Simulation summary

diffusion of oxygen atoms along the Σ9 coincidence-site-lattice symmetric tilt boundary (221)[1-10] in fcc copper by r2SCAN (remark: this method missed its lab check) => segregation energy from its most stable site in bulk Cu (negative if bound) -0.91 eV
S diffusion along the coincidence interface of Cu(111) with bcc Ta(110), 14:10 coincidence cell, rotation angle 10.2°, Ta strained by 3.1% and -2.7% by r2SCAN (remark: this method missed its lab check; an idealized interface) => segregation energy from its most stable site in bulk Cu (negative if bound) -1.47 eV
C hopping along the Cu/TiN coincidence interface (Cu(111) ∥ TiN(111), N-terminated), lattices matched 4:3 by surface cells, in-plane rotation 30°, TiN lattice strained to fit by -2.4% and -2.4% by PBEsol (remark: the same calculation in r2SCAN missed its lab check; an idealized interface) => segregation energy from its most stable site in bulk Cu (negative if bound) -0.15 eV